* clean Rh(111) surface, gain peak (mostly the C-C stretch of CH bonded to two C and Ru) in the infrared difference spectrum (after less before, reacting groups only, field normal to the surface, 20 cm-1 line width) of the step RuCp2 → Ru(C5H5)* + C5H5*, 1.0 nm² cell: r2SCAN+rVV10 (remark: such values missed their lab check in r2SCAN+rVV10; the product may have lower forms) harmonic wavenumber 1126 cm-1
* a single Al adatom on bare GaN(10-10): r2SCAN+rVV10 (remark: this method missed its lab check on metal adatoms; one such structure, met by chance) adsorption energy from the free atom, once it has entered or rearranged the surface -4.775 eV
* 4H-carborundum, O-Mg pair (O_i–Mg_Si), in its lowest form at each charge: HSE06 (remark: not checked against measurements) change in formation energy at a hydrostatic volume change of -1.5% (charge 0) 348 meV, change in formation energy at a hydrostatic volume change of +1.5% (charge 0) -342 meV, change in formation energy at -2% biaxial strain in the (001) plane (charge 0) 650 meV, change in formation energy at +2% biaxial strain in the (001) plane (charge 0) -684 meV, change in formation energy at -1% strain under uniaxial stress along [100] in the most favourable orientation (charge 0) 117 meV, change in formation energy at +1% strain under uniaxial stress along [100] in the most favourable orientation (charge 0) -145 meV
* tetragonal strontium titanium trioxide in I4/mcm, H-Mg pair (H_i–Mg_Ti), charge 0, spin 1/2, about C1 symmetry, nucleus: O with 2 Ti at 1.92 to 2.05 Å and 2 Sr at 2.66 to 2.69 Å, 2.55 Å from the atom with the most spin: PBEsol on HSE06 geometries (remark: this charge is never the stable one; some of the distortion may be the host's own) isotropic ¹⁷O hyperfine coupling a -10.9 MHz, axial ¹⁷O hyperfine coupling b (A∥ = a + 2b) -23.1 MHz, quadrupole coupling eQVzz/h of ¹⁷O -2.17 MHz, net spin on the atom (in its Voronoi cell) 0.150 electrons
* supported Zn_4 cluster on a single layer of WS2, lowest flat-lying form: r2SCAN+rVV10 shortest Zn-Zn distance within the cluster 2.61 Å, shortest distance to a surface S atom 2.99 Å, net Bader charge on the cluster 0.37 e, net Hirshfeld spin moment on the cluster 0.0 μB, adhesion energy against the free cluster frozen in this shape (positive if bound) 1.10 eV
* H2SO5 oxidation of the Si–H bond of the Si model cluster Si(SiH3)F2–H in water, 3 further explicit waters, etchant at 1 mol/L, its parts already together, multistep oxidation: PBE0-D3(BJ)/SMD//B3LYP-D4 (remark: this method missed its lab check) Gibbs energy barrier at 25 °C (largest rise from the reactants or any minimum reached first) 80.9 kJ/mol, log10 of the Eyring rate per bond in s⁻¹ (25 °C, 1 mol/L of preassociated etchant) -1.4
* wurtzite zinc monoxide in P63mc, O-site P (P_O), net spin 1 μB at charge +6 and 0 μB at charge +5: DD-r2SCAN (remark: it has rearranged away from the named sites; the same atoms are lower as another defect; an unsure charge correction; such values missed their lab check) relaxation energy (charge +6, from the geometry of charge +5) 1.22 eV, Huang Rhys factor (charge +6, from the geometry of charge +5) 81, effective phonon energy (charge +6, along the +6/+5 configuration coordinate) 13 meV, relaxation energy (charge +5, from the geometry of charge +6) 1.01 eV, Huang Rhys factor (charge +5, from the geometry of charge +6) 71, effective phonon energy (charge +5, along the +6/+5 configuration coordinate) 12 meV
* Si(100)-(2×1), with one Cl on each dimer atom, one impact of a neutral 25 eV H atom, incident along the normal, aimed at a point 0.1 Å from the highest Si atom, on a line that passes 0.75 Å from Cl 1.9 Å above the top and 0.10 Å from Si at the top, slab at 0 K, at the moment of the greatest force on the projectile: r2SCAN molecular dynamics (remark: the slab is thin for this impact; one trajectory, not a mean) depth of the projectile (below the host's highest atom, negative above it) -0.12 Å
* dissociation step *RuH2(PF3)4 → *RuH2(PF3)3 + *PF3 on the (110) facet of RuAl terminated by both Al and Ru: rev-vdW-DF2 (remark: this method missed its lab check; a pose with a barely broken bond is lower; only an estimate, as no saddle converged) activation barrier from the adsorbed reactant 0.29 eV
* monoclinic gallium sesquioxide, Ga-site Li (Li_Ga), charge +1, spin 3/2, on the Ga site with 4 O at a mean 1.84 Å, about Cs symmetry, nucleus: Ga with 4 O at 1.83 to 1.86 Å, 5.33 Å from the atom with the most spin: PBEsol on HSE06 geometries (remark: the ground state is unsure; the isotropic part lacks core polarization) isotropic ⁶⁹Ga hyperfine coupling a -16.1 MHz, axial ⁶⁹Ga hyperfine coupling b (A∥ = a + 2b) 0.45 MHz
* interstitial H near the amorphous SiO2/β-Ga2O3(-201) interface, 0.1 Å into the β-Ga2O3 from interface 2, bonded to 1 O at charge +1, bonded to 1 Ga at charge -1: HISS (remark: one site in one model; a metastable level in HSE06; the H stays a proton, with its electrons on the stack's own atoms; its depth differs with its charge; the same calculation in HSE06 missed its lab check) transition level above valence band of β-Ga2O3 (0/-1) 3.46 eV
* H interstitial in an amorphous In-Sn mixed oxide (In:Sn = 9:1 by moles of metal), 153-atom sample no. 3, Fermi level at the conduction band minimum, against ½H2: HISS (remark: a learned potential made the glass; not checked against measurements) formation energy at the most stable site (charge +1) -1.15 eV, formation energy at the most stable site (charge -1, counting only the hydride at -1) 0.79 eV